Computed values

formula & symmetry & system & method & remark & result & lab value \\
\hline
tetragonal GaNi$_{2}$Co & P4/mmm, #123 & - & HSEsol & - & mean density of states in a window of roughly ±0.2 eV centred on E$_{F}$ 0.325 states/eV per atom; degree of spin polarisation around E$_{F}$ -18.54 %; maximum local spin moment 2.036 μB & - \\
tetragonal Cu$_{3}$Ni & P4/mmm, #123 & - & PET-OMat-S (machine-learned potential) & - & formation enthalpy 0.0 eV/atom & - \\
rhombohedral MoCu$_{2}$Br$_{6}$ & R$\bar{3}$, #148 & - & rVV10 & doubtful & lowest zone-center optical phonon frequency (negative if imaginary) 40.64 1/cm & - \\
Ti2Mo2Rh & I4/mmm & - & PET-OMat-S (machine-learned potential) & - & V/N 15 A^3/atom & - \\
orthorhombic PtY$_{2}$Si & Amm2, #38 & - & HISS & - & mean density of states in a window of roughly ±0.2 eV centred on E$_{F}$ 0.405 states/eV per atom; mean magnitude of the group velocity on the Fermi surface 4.320 10⁵ m/s & - \\
trigonal Zn$_{3}$Se$_{2}$Te & P3m1, #156 & - & LC-ωPBE & - & theoretical E$_{gap}$ 6.1 eV & - \\
monoclinic AlIn$_{3}$Te$_{6}$ & Cm, #8 & - & r²SCAN+D3(BJ) & - & average first-shell bond length around the Te site 2.834 Å & - \\
tetragonal GaAg$_{2}$BO$_{4}$ & I$\bar{4}$, #82 & ε$_{biax}$ = +0.75% in the (001) plane & GGA-PBEsol & - & theoretical direct gap E$_{g}$,dir 0.672 eV & - \\
tetragonal In$_{4}$C$_{2}$SSe & I$\bar{4}$, #82 & - & r²SCAN & - & formation enthalpy 0.0 eV/atom & - \\
tetragonal Zn$_{4}$RuMn & P4/mmm, #123 & - & GGA-PBEsol & - & lowest zone-center optical phonon frequency (negative if imaginary) 94.04 1/cm & - \\
CrAuS2 & #166 & -1% biaxial strain in the (10-10) plane & r²SCAN+rVV10 & - & maximum local spin moment 2.864 μB & - \\
cubic AlPtFeMn & F$\bar{4}$3m, #216 & - & WC & - & V/N 13 A^3/atom & - \\
tetragonal Zn$_{2}$CuNiAu$_{2}$Ti$_{2}$ & P$\bar{4}$m2, #115 & - & GGA-PBEsol & without LO-TO splitting & ω$_{max}$(Γ) 257 1/cm & - \\
trigonal TiCsO$_{6}$Cl & P312, #149 & - & r²SCAN+D3(BJ) & without LO-TO splitting & ω$_{max}$(Γ) 771 1/cm & - \\
monoclinic Ag$_{2}$Au & C2/m, #12 & ε$_{biax}$ = -2.25% in the (001) plane & EAM (force field) & - & lowest zone-center optical phonon frequency (negative if imaginary) 61.26 1/cm & - \\
L12 Pd$_{3}$Cr & Pm$\bar{3}$m, #221 & uniaxially strained by -1% along [001] & PBEsol+DMFT & - & largest persistent d-electron local moment in the paramagnet 4.278 μB; largest unscreened (instantaneous) d-shell local moment 4.375 μB & - \\
scheelite-type MoBaO$_{4}$ & - & uniaxially strained by +1.6% along [100] & DD-r²SCANH & - & theoretical E$_{gap}$ 7.0 eV & unstrained MoBaO4 (scheelite, I41/a): optical gap = 4.3 eV (powder, solid-state synthesis at 900 C, crystallite size 154 nm, UV-Vis absorption) \\
monoclinic WMgO$_{4}$ & - & [100]–[010] shear strain: +2.25% & r²SCAN & without LO-TO splitting & ω$_{max}$(Γ) 922 1/cm & unstrained WMgO4 (wolframite, P2/c): highest zone-centre phonon = 916.8 cm⁻¹ (298 K, highest Raman-active mode, Ag; infrared modes not listed, Raman spectroscopy) \\
GeSi6C & P3m1 & +1.5% biaxial strain in the (0001) plane, other dimensions held & PET-MAD-S 1.6 (machine-learned potential) & - & lowest zone-center optical phonon frequency (negative if imaginary) 84.47 1/cm & - \\
monoclinic Sr$_{2}$GeO$_{4}$ & P2$_{1}$/m, #11 & - & vdW-DF2 & - & V/N 17 A^3/atom & - \\
RbPbH2 & C2 & - & r²SCAN+SOC & - & V/N 30 A^3/atom & - \\
tetragonal RhFr$_{2}$F$_{5}$ & P4/mmm, #123 & (001) biaxial strain, ε$_{∥}$ = -3%, ε$_{⊥}$ = 0 & r²SCAN-L & - & magnetization M 0.0 μB/atom & - \\
orthorhombic AgHS & Aem2, #39 & ε$_{biax}$ = +0.75% in the (100) plane & HSE06+D3 & - & theoretical E$_{gap}$ 3.0 eV & - \\
rhombohedral IrSrGe$_{2}$ & R$\bar{3}$m, #166 & - & GGA-PBEsol & - & V/N 21 A^3/atom & - \\